{"formula": "Pd2P", "sg": "P-62m", "xc": "r²SCAN", "net magnetization [μ_B/atom]": 0.0}
{"formula": "LaRuGe3", "sg": "I4mm", "xc": "r²SCAN", "E_form [eV per atom]": -0.7}
{"formula": "NaLi4", "sg": "I4/mmm", "xc": "LDA", "volumetric mass density [g/cm³]": 0.77, "D(E_F) [per eV per atom]": 0.45}
{"formula": "RhOF", "sg": "P21/c", "xc": "r²SCAN", "modulus of rigidity (G) [GPa]": 63.7, "elastic modulus (E) [GPa]": 170}
{"formula": "TiNb7B8S8", "sg": "R3m", "xc": "r²SCAN", "net magnetization [μ_B/atom]": 0.0}
{"formula": "Rb3W2Co4As6(001) surface", "sg": "I4/mmm", "case": "different surface termination, without spin polarization", "xc": "r²SCAN", "specific surface energy [J/m^2]": 0.6}
{"formula": "WSe2, doped with 10^20.7 cm⁻³ Ta, grown at 1000 °C with anion share 0.85", "xc": "VASP (PBEsol with hybrid band edges)", "log10 p (cm^-3)": 20.70, "acceptor level above the valence band maximum [eV]": 0.158, "dopant supersaturation [eV]": 0.119}
{"formula": "AcOF", "sg": "F-43m", "xc": "r²SCAN", "ε_STH − ε_VBM [eV]": 2.27, "E_ST (hole) [eV]": 0.88, "hole polaron hopping barrier [eV]": 0.32}
{"formula": "MgAs2O6", "sg": "C2/c", "xc": "r²SCAN", "E_form [eV per atom]": -1.7}
{"formula": "Nb-doped WS2 (10^19.2 cm⁻³) grown at 1100 °C with an anion share of 0", "xc": "VASP (PBEsol with hybrid band edges)", "log10 p (cm^-3)": 17.96, "dopant supersaturation [eV]": -0.478}
{"formula": "La2NS(10-17) surface", "sg": "R-3m", "xc": "r²SCAN", "specific surface energy [J/m^2]": 0.9}
{"formula": "−1% strained F–Si–CH2–Si(NH)–F dimer structure", "xc": "r²SCAN ΔSCF with a full core hole", "N 1s core-level shift [eV]": -0.77, "shift in 2p binding energy of the Si atom on the left [eV]": 1.35}